Calculated properties

| Compound | Space group | Case | experiment | Method | Remark | Magnetic moment [Bohr magnetons per atom] |
|---|---|---|---|---|---|---|
| hexagonal Mn5Ge3 | - | -1.2% biaxial strain in the (0001) plane | unstrained Mn5Ge3 (hexagonal Mn5Si3 (D8_8) type, P63/mcm): saturation moment per atom = 1.56 μB (earlier measurement) | DFT-r2SCAN | - | 1.80 |
| YCoGe | P63/mmc | on the lattice of UCoGe | - | DFT (LDA) | - | 0.00 |
| diiron carbide (Fe2C) | No. 140 | at 4 GPa | Fe2C (χ, C2/c) at ambient pressure: saturation moment per atom = 1.17 μB | DFT-r2SCAN | - | 1.52 |
| nickel phosphorus trisulfide (NiPS3) | No. 12 | +1% uniaxial strain along [100] | - | DFT (LDA) | - | 0.00 |
| CoNi3Ge2 | P4mm | on the lattice of PtNi3Ge2 | - | DFT-r2SCAN | - | 0.15 |
| LiLa2FeO6 | R-3 | -3% biaxial strain in the (11-20) plane, other dimensions held | - | DFT-PBEsol | not the ground state | 0.30 |
| MnFe3Pd3Ni | No. 25 | - | - | MS-PBEl | - | 1.86 |
| cubic Heusler Mn3Ga | - | at 1.5 GPa | Mn3Ga (cubic D0_3, Fm-3m): saturation moment per atom = 0.133 μB (film, 300 K, on V-buffered MgO, possible atomic disorder) | DFT (LDA) | - | 0.03 |
| cesium vanadium trichloride (CsVCl3) | No. 194 | - | - | DFT-HSE06 | - | 0.40 |
| PuTl3 | No. 221 | - | - | LDA (VWN) | - | 0.00 |
| Co2Ag | I4/mcm | - | - | DFT-HSE06 | - | 1.38 |
| Mn3FeCo4 | No. 123 | - | - | PBEsol+SOC | - | 2.10 |
| FeCuSi | No. 63 | at 4 GPa | - | DFT-PBEsol | - | 0.00 |
| CrIr2Te4 | C2/m | - | - | HSE12s | - | 0.60 |
| Sr3FeNb2O9 | No. 164 | - | - | DFT-HSE06 | - | 0.27 |
| FeAl2B2 | P4/mbm | - | - | DFT-HSE06 | - | 0.25 |
| Li4CoN2 | No. 71 | - | - | DFT-HSE06 | - | 0.43 |
| MoCoPt2 | No. 25 | spins parallel | - | AM05 | - | 0.48 |
| Ti4IrCo | No. 123 | +2.4% shear strain between [100] and [001] | - | vdW-DF | doubtful | 0.03 |
| V4CdO10 | No. 38 | +1.5% uniaxial strain along [001], other dimensions held | - | DFT-PBEsol | - | 0.13 |
| SrCuCrS3 | No. 11 | spins parallel | - | DFT (LDA) | - | 0.50 |
| FeAu7 | No. 139 | - | - | DFT-PBEsol | - | 0.00 |
| Mn4AuSn5 | No. 123 | - | - | DFT-r2SCAN | - | 1.32 |
| Pr2MnIr2 | No. 12 | - | - | DFT-r2SCAN | - | 0.89 |